Calculated properties

Formula; System; Theory; Remark; Shift of the top interface's electron barrier from the stoichiometric interface's [eV]
a shorted capacitor of polar (Pca21) Hf0.5Zr0.5O2 (111) between Rh(111) electrodes; 6 cation planes thick, ordered alloy, fcc Rh strained to fit the film, abrupt single-domain model, polarization counted from cubic fluorite, with 1 O removed for each outermost cation at its top interface, polarized toward the top interface; r2SCAN+rVV10; not checked against measurements; -0.81
ferroelectric orthorhombic (Pca2_1) Hf0.5Zr0.5O2(001) sandwiched between short-circuited Si-terminated CoSi2(001) electrodes; 8 cation planes thick, ordered alloy, fluorite-type CoSi2 strained to fit the film, abrupt single-domain model, polarization counted from cubic fluorite, with 1/2 F added for each outermost cation at its top interface, polarized away from the top interface; r2SCAN+rVV10; "not checked against measurements; the electrode is strained by up to 5.1%; an electrode reconstructed"; 0.00
orthorhombic (Pca2_1) Hf0.5Zr0.5O2(111) ferroelectric capacitor with Ru(0001) electrodes at zero bias; 6 cation planes thick, ordered alloy, hcp Ru strained to fit the film, abrupt single-domain model, polarization counted from cubic fluorite, with Sn in place of all the outermost cations at its top interface, polarized toward the top interface; r2SCAN+rVV10; not checked against measurements; 0.10
polar tetragonal (P4mm) PbTiO3(001) slab between the (001) faces of two short-circuited platinum electrodes; film of 17 cation planes ending in TiO2, fcc Pt taking the film's in-plane lattice, abrupt single-domain model, one complete Al layer replacing the outermost cations at the top interface, top interface at the head of P; r2SCAN+rVV10; "not checked against measurements; carriers spilled into the film in r2SCAN+rVV10, so barriers and fields reflect a pinned band edge, not the interface"; -0.46